First-principles data

1. Sr2RhFeSi2 (P-4m2): PBEsol volume 23 Å³/atom